Computed values

Task: estimate the r2SCAN result for Fe₆Ge₆Zr (101̄1) (space group P6/mmm) (slab thickness = 7.6 Å) (remark: not the ground state; doubtful).
Answer: E_surf 1.41 J m⁻²

Q: What does r2SCAN give for Al₄MgPd₅ (101) (space group P4/mmm) (slab thickness = 8.9 Å)?
A: The E_surf is 1.82 J m⁻².

Q: What does PET-OMat-S (machine-learned potential) give for the (0001) surface of Fe6ZrGe4 (space group R-3m) (6.6 Å film) (remark: not the ground state)?
A: The E_surf is 1.35 J m⁻².

Task: estimate the PBEsol result for CCrMoSi₂Y₂ (010) (space group Cm) (slab thickness = 7.4 Å).
Answer: E_surf 2.31 J m⁻²

Q: What does HSE06 give for Al₂In₂N₃P (112̄0) (space group P3m1) (slab thickness = 8.5 Å) (remark: doubtful: it includes the strain energy of another functional's geometry)?
A: The E_surf is 0.30 J m⁻².

Task: estimate the MACE-MPA-0 (machine-learned potential) result for GeTi₂ (001) (space group P4/nmm) (slab thickness = 14.2 Å).
Answer: E_surf 1.55 J m⁻²

Task: estimate the r2SCAN result for F₆NiRh (101̄0) (space group R3̄) (slab thickness = 4.3 Å).
Answer: E_surf 0.81 J m⁻²

Task: estimate the MS-PBEl result for Ca₃Ga₃Ge₂Pd (101̄0) (space group P6̄2m) (slab thickness = 6.0 Å) (remark: doubtful: it includes the strain energy of another functional's geometry).
Answer: E_surf 0.97 J m⁻²